Calculated properties

DFT-PBEsol run on RuAl2 (Fddd), Hg on the Al site, 1 out of 16 finished: substitution energy = 2.46 eV
SevenNet-l3i5 (machine-learned potential) run on RuCo2NiSi8 (P4/mmm), Zn on the Co site, 1 out of 4 finished: substitution energy = 2.14 eV
MACE-MPA-0 (machine-learned potential) run on MgMnS3 (R-3), vanadium on the Mn site, 1 out of 6 finished: substitution energy = -0.70 eV
DFT-PBE run on ordered Ba0.5Sr0.5CaSn (Pmn21), K on the Ca site (site 2 of 2), 1 out of 8 (remark: doubtful: it includes the strain energy of another functional's geometry) finished: substitution energy = 1.41 eV
DFT-PBE run on Al4N3P (Pm), Si substituting for N (site 1 of 3), under +1.5% of biaxial strain in the (001) plane (on the ordered crystal's own axes), 1 in 12 (remark: doubtful) finished: substitution energy = 4.72 eV
DFT-r2SCAN run on GeSb2Se4 (R3m), Bi on the Se site (next to 3 Ge), 1 out of 16 (remark: doubtful: it includes the strain energy of another functional's geometry) finished: substitution energy = 1.13 eV
PBE+D3 run on SnSi2O6 (C2), Ga on the Sn site, 1 out of 4 (remark: doubtful: it includes the strain energy of another functional's geometry) finished: substitution energy = 0.59 eV
DFT-r2SCAN run on ZrNbN2 (P-6m2), O on the N site, 1 out of 18 finished: substitution energy = -1.40 eV
DFT-PBEsol run on LaCoCuSi2 (I-4m2), Mn substituting for Co, 1 in 5 finished: substitution energy = 0.54 eV
DFT-r2SCAN run on TaMoN2 (P-3m1), Sn on the Mo site (site 1 of 2), 1 out of 8 finished: substitution energy = 4.40 eV
DFT-PBEsol run on ZrNbC2 (R-3m), Mn on the Nb site, 1 out of 7 finished: substitution energy = 2.87 eV
DFT-PBEsol run on LaSc2RuO6 (R3), Ge on the Ru site, 1 out of 4 finished: substitution energy = -2.43 eV
DFT-PBEsol run on Hf3NbN4 (Pm-3m), O on the N site (next to 6 Hf), 1 out of 16 finished: substitution energy = -0.98 eV
PET-OMat-S (machine-learned potential) run on SnSi2Ge3 (I-4m2), Bi substituting for Sn, 1 in 5 finished: substitution energy = 0.76 eV
PET-OMat-S (machine-learned potential) run on alpha-SnO, In on the Sn site, 1 out of 16 (remark: doubtful: it includes the strain energy of another functional's geometry) finished: substitution energy = 0.54 eV
DFT-PBE run on NbCoSn (I-4m2), Pt on the Co site, -1.5% biaxial strain in the (001) plane, 1/8 doping (remark: doubtful: it includes the strain energy of another functional's geometry) finished: substitution energy = 0.34 eV
DFT-PBEsol run on Ga4Al2P5N (C2), Pb on the Al site, 1 out of 6 finished: substitution energy = 2.74 eV
r2SCAN+D4 run on ordered Ga1.5Al0.5NP (Cm), C on the N site (next to 4 Ga), 1 out of 8 (remark: doubtful: it includes the strain energy of another functional's geometry) finished: substitution energy = 2.15 eV
DFT-PBE run on HgZnTe2 (R3m), In substituting for Zn, 1 in 7 (remark: doubtful) finished: substitution energy = 0.46 eV
PET-OMat-S (machine-learned potential) run on Ga2AlP2As (P3m1), Se on the As site, 1 out of 4 finished: substitution energy = -0.21 eV
PET-OMAD-S (machine-learned potential) run on InGa2N3 (P3m1), Sb on the In site (site 2 of 2), 1 out of 6 finished: substitution energy = 1.70 eV
DFT-PBEsol run on RuIr3Ni2Si3 (P3m1), Ag substituting for Ir (next to 3 Ni, 1 Ru and 6 Si), 1 in 12 finished: substitution energy = 1.58 eV
DFT (LDA) run on rhombohedral graphite (C) (R-3m), N substituting for C, 1 in 32 (remark: doubtful: it includes the strain energy of another functional's geometry) finished: substitution energy = 0.20 eV
DFT-r2SCAN run on GeTiO4 (P-421m), Sc on the Ti site, 1 out of 4 finished: substitution energy = 1.49 eV
revTPSS run on Co3NiSi8 (Pmmm), Pt on the Co site (site 2 of 2), 1 out of 6 (remark: doubtful: it includes the strain energy of another functional's geometry) finished: substitution energy = 0.38 eV
PET-OMat-S (machine-learned potential) run on 211 MAX phase Nb2AlC, In on the Al site, 1 out of 8 finished: substitution energy = 0.50 eV
PBE+D3(BJ) run on Hf2SSe3 (P3m1), As substituting for S, 1 in 4 finished: substitution energy = 2.56 eV
MACE-MPA-0 (machine-learned potential) run on ordered Zr0.2Ti0.8N (R-3m), O on the N site (site 1 of 3), 1 out of 20 finished: substitution energy = -1.66 eV
MACE-MPA-0 (machine-learned potential) run on TiMo7 (Cmmm), Ta substituting for Ti, 1 in 4 finished: substitution energy = 0.22 eV
PET-OMat-S (machine-learned potential) run on ordered Ge1.5Si1.5N4 (R-3m), Al on the Si site (6-fold site), 1 out of 6 finished: substitution energy = 0.63 eV
SevenNet-l3i5 (machine-learned potential) run on Ge3N4 (P31c), O substituting for N (site 1 of 4), 1 in 16 finished: substitution energy = -1.19 eV
PET-OMat-S (machine-learned potential) run on Cd2ZnS3 (P3m1), Mg substituting for Cd (site 1 of 2), 1 in 8 finished: substitution energy = -1.59 eV